Relaxed structures from a DFT study of SiH2CH3 adsorbed on Si-terminated MnP-type RhSi(011) (axes b < a < c) precovered with 20.2 Rh per nm²

They can include metastable forms and reference structures, such as a clean host or a free molecule. Learned potentials proposed many of the starting structures, and made any amorphous part.

A slab (CH5Rh80Si49), relaxed in rev-vdW-DF2 with the first 48 atoms held:
135
Lattice="13.2151 0 0 -5.5688 11.9845 0 0 0 27.5" pbc="T T F"
Si 12.645 1.027 6
Si 5.431 1.414 6
Si 7.949 4.023 6
Si 0.735 4.41 6
Si 3.253 7.019 6
Si 9.255 7.406 6
Si -1.443 10.016 6
Si 4.559 10.403 6
Rh 10.353 0.718 6.726
Rh 1.421 2.201 6.726
Rh 5.657 3.714 6.726
Rh 9.94 5.197 6.726
Rh 0.961 6.71 6.726
Rh 5.244 8.194 6.726
Rh -3.735 9.707 6.726
Rh 0.548 11.19 6.726
Rh 3.475 0.243 6.992
Rh 7.711 1.756 6.992
Rh -1.221 3.239 6.992
Rh 3.015 4.752 6.992
Rh 7.298 6.235 6.992
Rh -1.681 7.748 6.992
Rh 2.602 9.231 6.992
Rh 6.838 10.744 6.992
Si 3.701 2.543 7.718
Si 9.702 2.93 7.718
Si -0.995 5.539 7.718
Si 5.006 5.926 7.718
Si 7.524 8.535 7.718
Si 0.31 8.922 7.718
Si 2.828 11.531 7.718
Si -4.386 11.918 7.718
Si 0.161 2.173 8.795
Si 6.162 2.559 8.795
Si 8.68 5.169 8.795
Si 1.466 5.556 8.795
Si 3.984 8.165 8.795
Si -3.23 8.552 8.795
Si -0.712 11.161 8.795
Si 5.289 11.548 8.795
Rh 6.848 0.35 9.521
Rh 11.084 1.863 9.521
Rh 2.152 3.346 9.521
Rh 6.388 4.859 9.521
Rh -2.544 6.343 9.521
Rh 1.692 7.856 9.521
Rh 5.975 9.339 9.521
Rh -3.004 10.852 9.521
Rh 4.227 1.407 9.771
Rh 8.451 2.93 9.765
Rh -0.468 4.402 9.771
Rh 3.757 5.925 9.774
Rh 8.05 7.401 9.772
Rh -0.945 8.918 9.765
Rh 3.36 10.4 9.758
Rh 7.579 11.92 9.775
Si 9.095 0.74 10.536
Si -0.294 6.727 10.544
Si 8.217 9.726 10.549
Si 1.091 10.062 10.526
Si 1.97 1.068 10.554
Si 4.401 3.73 10.552
Si 10.488 4.062 10.551
Si 5.788 7.058 10.553
Si 5.601 0.337 11.564
Si 11.603 0.741 11.565
Si 0.913 3.337 11.568
Si 6.904 3.728 11.561
Si 9.422 6.327 11.563
Si 2.212 6.717 11.576
Si 4.739 9.327 11.565
Si -2.501 9.718 11.561
Rh 2.441 9.046 12.238
Rh 3.312 0.062 12.299
Rh 7.616 1.532 12.276
Rh -1.373 3.076 12.302
Rh 2.932 4.529 12.29
Rh 7.139 6.058 12.295
Rh -1.782 7.526 12.282
Rh 6.749 10.527 12.301
Rh -0.261 10.014 12.444
Rh 4.066 11.48 12.441
Rh 0.622 1.032 12.465
Rh 4.945 2.492 12.463
Rh 9.136 4.027 12.462
Rh 0.249 5.497 12.46
Rh 4.452 7.043 12.48
Rh 8.753 8.489 12.462
Si 0.167 8.026 13.726
Si 6.734 8.049 13.732
Si 2.068 10.977 13.698
Si 2.974 2.039 13.763
Si 9.528 2.014 13.752
Si -1.747 5.034 13.758
Si 4.835 5.018 13.764
Si -4.527 10.996 13.753
Rh 5.728 0.214 13.945
Rh 11.471 0.802 13.941
Rh 1.023 3.255 13.948
Rh 6.782 3.79 13.941
Rh 9.522 6.25 13.948
Rh -2.582 9.751 13.95
Rh 2.074 6.802 13.964
Rh 4.791 9.289 13.964
Rh 3.387 0.134 15.14
Rh 7.168 6.16 15.13
Rh -1.693 7.569 15.113
Rh 0.526 0.87 15.231
Rh 7.661 1.637 15.177
Rh -1.304 3.148 15.155
Rh 9.035 3.869 15.234
Rh 2.94 4.669 15.191
Rh 8.621 8.326 15.224
Rh 2.483 9.135 15.159
Rh -0.317 9.823 15.23
Rh 6.775 10.655 15.159
Rh 3.859 11.425 15.201
Rh 4.875 2.264 15.281
Rh 0.119 5.338 15.255
Rh 4.337 6.86 15.267
Rh 10.108 1.674 16.143
Rh 2.381 2.374 16.111
Rh 5.402 4.592 16.11
Rh -2.347 5.346 16.149
Rh 6.165 8.391 16.114
Rh -3.988 10.617 16.112
Rh 0.688 7.59 16.316
Rh 1.314 11.449 16.326
Si 1.85 9.392 17.36
H 0.344 8.38 17.723
H 1.075 10.938 17.877
C 2.829 9.131 18.936
H 3.241 8.112 18.958
H 3.657 9.855 18.967
H 2.196 9.281 19.824

A slab (CH5Rh80Si49), relaxed in rev-vdW-DF2 with the first 48 atoms held:
135
Lattice="13.2151 0 0 -5.5688 11.9845 0 0 0 27.5" pbc="T T F"
Si 12.645 1.027 6
Si 5.431 1.414 6
Si 7.949 4.023 6
Si 0.735 4.41 6
Si 3.253 7.019 6
Si 9.255 7.406 6
Si -1.443 10.016 6
Si 4.559 10.403 6
Rh 10.353 0.718 6.726
Rh 1.421 2.201 6.726
Rh 5.657 3.714 6.726
Rh 9.94 5.197 6.726
Rh 0.961 6.71 6.726
Rh 5.244 8.194 6.726
Rh -3.735 9.707 6.726
Rh 0.548 11.19 6.726
Rh 3.475 0.243 6.992
Rh 7.711 1.756 6.992
Rh -1.221 3.239 6.992
Rh 3.015 4.752 6.992
Rh 7.298 6.235 6.992
Rh -1.681 7.748 6.992
Rh 2.602 9.231 6.992
Rh 6.838 10.744 6.992
Si 3.701 2.543 7.718
Si 9.702 2.93 7.718
Si -0.995 5.539 7.718
Si 5.006 5.926 7.718
Si 7.524 8.535 7.718
Si 0.31 8.922 7.718
Si 2.828 11.531 7.718
Si -4.386 11.918 7.718
Si 0.161 2.173 8.795
Si 6.162 2.559 8.795
Si 8.68 5.169 8.795
Si 1.466 5.556 8.795
Si 3.984 8.165 8.795
Si -3.23 8.552 8.795
Si -0.712 11.161 8.795
Si 5.289 11.548 8.795
Rh 6.848 0.35 9.521
Rh 11.084 1.863 9.521
Rh 2.152 3.346 9.521
Rh 6.388 4.859 9.521
Rh -2.544 6.343 9.521
Rh 1.692 7.856 9.521
Rh 5.975 9.339 9.521
Rh -3.004 10.852 9.521
Rh 4.227 1.409 9.772
Rh 8.447 2.926 9.765
Rh -0.464 4.408 9.758
Rh 3.756 5.928 9.775
Rh 8.05 7.399 9.771
Rh -0.941 8.923 9.765
Rh 3.356 10.395 9.771
Rh 7.58 11.917 9.774
Si 9.098 0.735 10.544
Si 4.394 3.734 10.55
Si 10.483 4.07 10.526
Si -0.297 6.732 10.536
Si 1.965 1.065 10.553
Si 5.794 7.06 10.554
Si 8.224 9.722 10.552
Si 1.097 10.054 10.552
Si 5.6 0.335 11.563
Si 11.604 0.724 11.576
Si 0.917 3.335 11.565
Si 6.891 3.725 11.561
Si 9.424 6.329 11.564
Si 2.211 6.733 11.565
Si 4.737 9.329 11.568
Si -2.488 9.721 11.561
Rh -1.382 3.054 12.238
Rh 3.316 0.066 12.295
Rh 7.611 1.534 12.283
Rh 2.926 4.535 12.301
Rh 7.135 6.054 12.299
Rh -1.776 7.524 12.276
Rh 2.451 9.068 12.302
Rh 6.755 10.522 12.29
Rh 9.131 4.022 12.444
Rh 0.243 5.488 12.441
Rh 0.628 1.051 12.48
Rh 4.93 2.497 12.462
Rh 4.446 7.025 12.465
Rh 8.768 8.484 12.463
Rh -0.256 10.02 12.462
Rh 4.072 11.489 12.46
Si 9.56 2.034 13.726
Si 2.91 2.056 13.732
Si -1.755 4.985 13.697
Si 4.866 5.005 13.753
Si 0.137 8.008 13.752
Si 6.797 8.031 13.764
Si -4.556 11.01 13.763
Si 2.076 11.025 13.759
Rh 5.7 0.258 13.948
Rh 9.552 6.207 13.945
Rh 2.079 6.794 13.941
Rh 4.847 9.248 13.948
Rh -2.61 9.782 13.941
Rh 11.467 0.809 13.964
Rh 0.968 3.297 13.964
Rh 6.81 3.758 13.951
Rh 3.346 0.167 15.13
Rh 7.701 1.576 15.113
Rh 7.212 6.126 15.141
Rh 4.798 2.334 15.224
Rh -1.341 3.143 15.158
Rh 9.076 3.83 15.23
Rh 2.953 4.661 15.159
Rh 0.036 5.432 15.201
Rh 4.349 6.862 15.231
Rh -1.731 7.628 15.176
Rh 2.521 9.139 15.156
Rh -0.358 9.861 15.235
Rh 6.765 10.66 15.19
Rh 0.514 0.867 15.266
Rh 8.698 8.257 15.281
Rh 3.942 11.332 15.255
Rh 2.342 2.398 16.114
Rh 5.405 4.625 16.112
Rh 0.716 7.666 16.142
Rh 6.203 8.366 16.111
Rh -3.988 10.585 16.11
Rh 1.477 11.337 16.149
Rh 10.081 1.599 16.32
Rh -2.509 5.458 16.325
Si 11.245 3.401 17.359
H 9.739 2.386 17.728
H 10.46 4.941 17.873
C -0.982 3.152 18.933
H -0.565 2.135 18.958
H -0.157 3.88 18.953
H 11.605 3.306 19.823

A slab (CH5Rh80Si49), relaxed in rev-vdW-DF2 with the first 48 atoms held:
135
Lattice="13.2151 0 0 -5.5688 11.9845 0 0 0 27.5" pbc="T T F"
Si 12.645 1.027 6
Si 5.431 1.414 6
Si 7.949 4.023 6
Si 0.735 4.41 6
Si 3.253 7.019 6
Si 9.255 7.406 6
Si -1.443 10.016 6
Si 4.559 10.403 6
Rh 10.353 0.718 6.726
Rh 1.421 2.201 6.726
Rh 5.657 3.714 6.726
Rh 9.94 5.197 6.726
Rh 0.961 6.71 6.726
Rh 5.244 8.194 6.726
Rh -3.735 9.707 6.726
Rh 0.548 11.19 6.726
Rh 3.475 0.243 6.992
Rh 7.711 1.756 6.992
Rh -1.221 3.239 6.992
Rh 3.015 4.752 6.992
Rh 7.298 6.235 6.992
Rh -1.681 7.748 6.992
Rh 2.602 9.231 6.992
Rh 6.838 10.744 6.992
Si 3.701 2.543 7.718
Si 9.702 2.93 7.718
Si -0.995 5.539 7.718
Si 5.006 5.926 7.718
Si 7.524 8.535 7.718
Si 0.31 8.922 7.718
Si 2.828 11.531 7.718
Si -4.386 11.918 7.718
Si 0.161 2.173 8.795
Si 6.162 2.559 8.795
Si 8.68 5.169 8.795
Si 1.466 5.556 8.795
Si 3.984 8.165 8.795
Si -3.23 8.552 8.795
Si -0.712 11.161 8.795
Si 5.289 11.548 8.795
Rh 6.848 0.35 9.521
Rh 11.084 1.863 9.521
Rh 2.152 3.346 9.521
Rh 6.388 4.859 9.521
Rh -2.544 6.343 9.521
Rh 1.692 7.856 9.521
Rh 5.975 9.339 9.521
Rh -3.004 10.852 9.521
Rh 4.234 1.41 9.772
Rh 8.451 2.931 9.774
Rh -0.468 4.403 9.769
Rh 3.755 5.929 9.771
Rh 8.052 7.4 9.772
Rh -0.938 8.921 9.767
Rh 3.352 10.396 9.77
Rh 7.57 11.912 9.758
Si 9.089 0.735 10.55
Si 1.974 1.069 10.524
Si 4.396 3.74 10.543
Si 10.489 4.064 10.546
Si -0.296 6.726 10.546
Si 8.223 9.728 10.542
Si 5.793 7.059 10.554
Si 1.091 10.051 10.558
Si 5.618 0.337 11.569
Si 11.576 0.722 11.568
Si 0.908 3.346 11.569
Si 6.904 3.732 11.566
Si 9.431 6.332 11.568
Si 2.201 6.729 11.565
Si 4.725 9.33 11.561
Si -2.473 9.719 11.558
Rh 3.315 0.075 12.293
Rh 7.624 1.544 12.299
Rh -1.39 3.045 12.284
Rh 2.918 4.538 12.292
Rh 7.145 6.06 12.298
Rh -1.772 7.533 12.27
Rh 2.449 9.056 12.296
Rh 6.749 10.531 12.29
Rh 0.598 1.046 12.4
Rh 4.94 2.492 12.444
Rh 8.765 8.489 12.446
Rh 9.147 4.037 12.459
Rh 0.233 5.498 12.464
Rh 4.439 7.026 12.465
Rh -0.234 10.034 12.494
Rh 4.052 11.486 12.47
Si 2.944 2.042 13.717
Si 9.603 2.022 13.732
Si 6.771 8.013 13.744
Si -4.506 11.054 13.695
Si -1.74 4.971 13.771
Si 4.853 5.023 13.757
Si 0.068 7.974 13.795
Si 2.042 11.013 13.753
Rh 9.566 6.258 13.949
Rh 2.059 6.801 13.939
Rh 4.851 9.261 13.937
Rh -2.613 9.814 13.929
Rh 5.678 0.293 13.963
Rh 11.505 0.731 13.973
Rh 1.025 3.233 13.958
Rh 6.788 3.783 13.951
Rh 3.336 0.192 15.139
Rh 7.704 1.622 15.116
Rh 7.248 6.133 15.149
Rh 6.914 10.51 15.122
Rh 0.558 0.869 15.216
Rh 4.771 2.417 15.2
Rh -1.273 3.112 15.202
Rh 9.068 3.846 15.229
Rh 2.975 4.646 15.164
Rh 4.312 6.884 15.236
Rh 8.648 8.348 15.236
Rh 2.519 9.137 15.157
Rh 3.948 11.314 15.242
Rh 0.149 5.295 15.266
Rh -1.813 7.711 15.26
Rh -0.373 9.87 15.258
Rh 10.123 1.614 16.129
Rh 5.421 4.684 16.131
Rh -2.319 5.37 16.119
Rh 0.693 7.619 16.113
Rh 6.185 8.309 16.132
Rh 1.483 11.357 16.116
Rh 2.342 2.426 16.298
Rh -3.761 10.52 16.345
Si 1.324 0.59 17.387
H 2.842 1.72 17.684
H -3.331 11.057 17.838
C 0.463 0.798 19.038
H 12.888 0.037 19.13
H 0.012 1.798 19.104
H 1.173 0.67 19.869

A slab (Rh80Si48), relaxed in rev-vdW-DF2 with the first 48 atoms held:
128
Lattice="13.2151 0 0 -5.5688 11.9845 0 0 0 27.5" pbc="T T F"
Si 12.645 1.027 6
Si 5.431 1.414 6
Si 7.949 4.023 6
Si 0.735 4.41 6
Si 3.253 7.019 6
Si 9.255 7.406 6
Si -1.443 10.016 6
Si 4.559 10.403 6
Rh 10.353 0.718 6.726
Rh 1.421 2.201 6.726
Rh 5.657 3.714 6.726
Rh 9.94 5.197 6.726
Rh 0.961 6.71 6.726
Rh 5.244 8.194 6.726
Rh -3.735 9.707 6.726
Rh 0.548 11.19 6.726
Rh 3.475 0.243 6.992
Rh 7.711 1.756 6.992
Rh -1.221 3.239 6.992
Rh 3.015 4.752 6.992
Rh 7.298 6.235 6.992
Rh -1.681 7.748 6.992
Rh 2.602 9.231 6.992
Rh 6.838 10.744 6.992
Si 3.701 2.543 7.718
Si 9.702 2.93 7.718
Si -0.995 5.539 7.718
Si 5.006 5.926 7.718
Si 7.524 8.535 7.718
Si 0.31 8.922 7.718
Si 2.828 11.531 7.718
Si -4.386 11.918 7.718
Si 0.161 2.173 8.795
Si 6.162 2.559 8.795
Si 8.68 5.169 8.795
Si 1.466 5.556 8.795
Si 3.984 8.165 8.795
Si -3.23 8.552 8.795
Si -0.712 11.161 8.795
Si 5.289 11.548 8.795
Rh 6.848 0.35 9.521
Rh 11.084 1.863 9.521
Rh 2.152 3.346 9.521
Rh 6.388 4.859 9.521
Rh -2.544 6.343 9.521
Rh 1.692 7.856 9.521
Rh 5.975 9.339 9.521
Rh -3.004 10.852 9.521
Rh 4.228 1.409 9.771
Rh 8.452 2.932 9.771
Rh -0.467 4.406 9.771
Rh 3.756 5.927 9.771
Rh 8.053 7.401 9.771
Rh -0.941 8.923 9.771
Rh 3.357 10.397 9.771
Rh 7.578 11.919 9.771
Si 9.093 0.739 10.548
Si 1.97 1.067 10.548
Si 4.397 3.734 10.548
Si 10.489 4.064 10.55
Si -0.299 6.732 10.549
Si 5.794 7.059 10.548
Si 8.22 9.727 10.549
Si 1.098 10.056 10.548
Si 5.606 0.341 11.563
Si 11.598 0.736 11.565
Si 0.911 3.337 11.564
Si 6.902 3.732 11.563
Si 9.432 6.333 11.565
Si 2.208 6.728 11.563
Si 4.734 9.33 11.565
Si -2.49 9.724 11.565
Rh 3.321 0.07 12.292
Rh 7.616 1.54 12.288
Rh -1.375 3.065 12.292
Rh 2.922 4.537 12.29
Rh 7.145 6.063 12.292
Rh -1.775 7.535 12.291
Rh 2.448 9.058 12.29
Rh 6.745 10.53 12.291
Rh 0.624 1.035 12.46
Rh 4.937 2.502 12.459
Rh 9.142 4.03 12.461
Rh 0.241 5.497 12.458
Rh 4.448 7.026 12.46
Rh 8.758 8.493 12.461
Rh -0.249 10.022 12.458
Rh 4.063 11.49 12.459
Si 2.942 2.024 13.749
Si -1.757 5.017 13.747
Si 2.068 11.011 13.748
Si 9.542 2.015 13.751
Si 4.845 5.009 13.751
Si 0.15 8.007 13.751
Si 6.762 8.012 13.75
Si -4.546 11.003 13.751
Rh 5.707 0.261 13.947
Rh 11.485 0.798 13.947
Rh 1.011 3.259 13.947
Rh 6.79 3.795 13.945
Rh 9.531 6.255 13.947
Rh 2.094 6.791 13.944
Rh 4.833 9.25 13.947
Rh -2.604 9.786 13.946
Rh 3.381 0.158 15.158
Rh 0.531 0.86 15.238
Rh 7.662 1.646 15.164
Rh 4.82 2.335 15.242
Rh -1.312 3.153 15.16
Rh 9.047 3.856 15.239
Rh 2.965 4.643 15.166
Rh 0.121 5.335 15.238
Rh 7.207 6.148 15.161
Rh 4.355 6.852 15.237
Rh -1.73 7.636 15.164
Rh 8.64 8.329 15.24
Rh 2.51 9.146 15.16
Rh -0.342 9.848 15.236
Rh 6.79 10.634 15.164
Rh 3.944 11.326 15.24
Rh 10.119 1.628 16.131
Rh 2.346 2.38 16.13
Rh 5.421 4.621 16.129
Rh -2.353 5.373 16.13
Rh 0.726 7.619 16.13
Rh 6.167 8.372 16.131
Rh -3.97 10.613 16.13
Rh 1.471 11.368 16.131
